First-principles data

According to r2SCAN+rVV10, Sb4Te3 in P-3m1 has an enthalpy of formation of -0.07 eV per atom.